Calculated properties

With r2SCAN+rVV10//rev-vdW-DF2, we obtain for the surface dissociation step CO(ad) → C(ad) + O(ad) on IrAl(110), Al/Ir termination (remark: the same calculation in rev-vdW-DF2 missed its lab check) a barrier height from the adsorbed reactant to the transition state of 3.00 eV and a saddle-point energy with respect to the gaseous reactant of 0.58 eV.

Calculations on the H-transfer step from adsorbed CH3COH to the Rh(111) surface, CH3COH* → CH2COH* + H* with RPBE//rev-vdW-DF2 yield a barrier height from the adsorbed reactant to the transition state of 0.76 eV.

Calculations on the elementary step SiH3SiHSiH3* → SiH3SiH* + SiH3* over silicon-terminated ZrSi2(021) indexed with c < a < b with rev-vdW-DF2 (remark: this method missed its lab check; an earlier saddle may be higher) yield a barrier height from the adsorbed reactant to the transition state of 0.44 eV.

Calculations on the H-transfer step from adsorbed CCHC(C)O to the Mo(110) surface, CCHC(C)O* → CCC(C)O* + H* with r2SCAN+rVV10//rev-vdW-DF2 (remark: the same calculation in rev-vdW-DF2 missed its lab check) yield a barrier height from the adsorbed reactant to the transition state of 0.98 eV.

With optB88-vdW//rev-vdW-DF2, we obtain for the reaction CH3NC* → CH2NC* + H* on Cu(111) (remark: the same calculation in rev-vdW-DF2 missed its lab check) a barrier height from the adsorbed reactant to the transition state of 1.50 eV.

With r2SCAN+rVV10//rev-vdW-DF2, we obtain for CH3NH* → CH3* + NH* on Si-terminated CoSi2(111) (remark: the same calculation in rev-vdW-DF2 missed its lab check) a barrier height from the adsorbed reactant to the transition state of 2.69 eV.

Calculations on HCOOH* → HCOO* + H* on Ru(0001) already carrying 9.8 × 10¹⁴ CO/cm² (surface cell area 1.02 nm²) with RPBE//rev-vdW-DF2 yield a barrier height from the adsorbed reactant to the transition state of 1.05 eV, an Ea,rev (from separately adsorbed products) of 1.03 eV and a ΔEa,app (covered − clean), with gas-phase reference states of 0.76 eV.

Calculations on the reaction Al(CH3CH(CH2)CH3)* → Al* + CH3CH(CH2)CH3* on Al/Rh-terminated RhAl(110) with r2SCAN+rVV10//rev-vdW-DF2 (remark: the same calculation in rev-vdW-DF2 missed its lab check) yield a barrier height from the adsorbed reactant to the transition state of 1.47 eV.

Calculations on the reaction TiF4* → TiF3* + F* on N/Ti-terminated TiN(100) with RPBE//rev-vdW-DF2 yield a barrier height from the adsorbed reactant to the transition state of 1.87 eV and a saddle-point energy with respect to the gaseous reactant of 0.23 eV.

With optB88-vdW//rev-vdW-DF2, we obtain for the surface reaction Ta(HBr)NBr3* → TaNBr3* + HBr* on the N termination of ε-phase TaN(10-11) (remark: the same calculation in rev-vdW-DF2 missed its lab check; the saddle has no imaginary mode on a rigid slab) a barrier height from the adsorbed reactant to the transition state of 0.58 eV.

Calculations on AlH2I* → AlH2* + I* on Al/Ni-terminated NiAl(110) with r2SCAN+rVV10//rev-vdW-DF2 (remark: the same calculation in rev-vdW-DF2 missed its lab check) yield a barrier height from the adsorbed reactant to the transition state of 0.08 eV and a saddle-point energy with respect to the gaseous reactant of -2.40 eV.

With optB88-vdW//rev-vdW-DF2, we obtain for the decomposition of adsorbed SiCl3OC(CH3)(CHC(CH3)(O)) to adsorbed SiCl2OC(CH3)(CHC(CH3)(O)) and an adsorbed chlorine atom on the silicon-terminated (011) surface of IrSi (indexed with b < a < c) (remark: the same calculation in rev-vdW-DF2 missed its lab check; a lower, chelated state may have been missed) a barrier height from the adsorbed reactant to the transition state of 0.80 eV.

With optB88-vdW//rev-vdW-DF2, we obtain for the dissociation of Al(N(CH3)2)3Cl* into Al(N(CH3)2)3* and Cl* on Al/Co-terminated CoAl(110) (remark: the same calculation in rev-vdW-DF2 missed its lab check) a barrier height from the adsorbed reactant to the transition state of 0.54 eV.

With RPBE//rev-vdW-DF2, we obtain for CH3NCH2(ads) → CH3NCH(ads) + H(ads) on C54-TiSi2(131) (Si/Ti termination, a < b < c) a barrier height from the adsorbed reactant to the transition state of 0.70 eV and a saddle-point energy with respect to the gaseous reactant of -0.54 eV.

With rev-vdW-DF2, we obtain for the reaction Al(CH3CH(CH3)O)(CH3)* → Al(CH3)* + CH3CH(CH3)O* on Al-terminated γ-TiAl(110) (remark: this method missed its lab check) a barrier height from the adsorbed reactant to the transition state of 0.52 eV.

Calculations on the reaction cyclo[CH(SiI3)CHCHCHCH]* → cyclo[CH(SiI2)CHCHCHCH]* + I* on Si-terminated NbSi2(10-12) with optB88-vdW//rev-vdW-DF2 (remark: the same calculation in rev-vdW-DF2 missed its lab check; the surface itself rearranges; the barrier may be too low, as DFT didn't follow the whole path) yield a barrier height from the adsorbed reactant to the transition state of 0.43 eV and a saddle-point energy with respect to the gaseous reactant of -1.09 eV.

With RPBE//rev-vdW-DF2, we obtain for the splitting of surface-bound CHNH2 into surface-bound CHNH and one hydrogen adatom on the molybdenum/silicon-terminated (110) face of tetragonal MoSi2 a barrier height from the adsorbed reactant to the transition state of 1.11 eV.

With optB88-vdW//rev-vdW-DF2, we obtain for the reaction TaCp(CO)4* → Ta(CO)4* + (Cp)* on Al-terminated Al3Ta(110) (remark: the same calculation in rev-vdW-DF2 missed its lab check) a barrier height from the adsorbed reactant to the transition state of 0.64 eV and a saddle-point energy with respect to the gaseous reactant of -0.25 eV.

Calculations on the reaction TaCp(CO)* → Ta(Cp)* + CO* on Si-terminated TaSi2(10-12) with rev-vdW-DF2 (remark: this method missed its lab check; the surface itself rearranges) yield a barrier height from the adsorbed reactant to the transition state of 0.50 eV.

With rev-vdW-DF2, we obtain for the PO(a) → O(a) + P(a) dissociation step on the Ir(211) facet (remark: this method missed its lab check) a barrier height from the adsorbed reactant to the transition state of 0.74 eV.

Calculations on the reaction Mo(NH)Cl* → Mo(NH)* + Cl* on Mo/N-terminated β-Mo2N(001) with rev-vdW-DF2 (remark: this method missed its lab check) yield a barrier height from the adsorbed reactant to the transition state of 0.97 eV.

Calculations on the reaction Al(acac)Cl2* → Al(acac)Cl* + Cl* on Al/Sc-terminated Al3Sc(111) (acac: acetylacetonate) with r2SCAN+rVV10//rev-vdW-DF2 (remark: the same calculation in rev-vdW-DF2 missed its lab check) yield a barrier height from the adsorbed reactant to the transition state of 0.41 eV and a saddle-point energy with respect to the gaseous reactant of -1.51 eV.

With RPBE//rev-vdW-DF2, we obtain for the reaction CH3C(C)CH3* → CH3C(C)CH2* + H* on W(110) a barrier height from the adsorbed reactant to the transition state of 0.63 eV.

Calculations on the reaction CH3C(CH2)NC(CH3)NC(CH2)CH3* → CH3C(CH2)NC(CH3)NC(CH2)CH2* + H* on Ni-terminated δ-Ni2Si(100) (axes b < a < c) with optB88-vdW//rev-vdW-DF2 (remark: the same calculation in rev-vdW-DF2 missed its lab check) yield a barrier height from the adsorbed reactant to the transition state of 0.90 eV.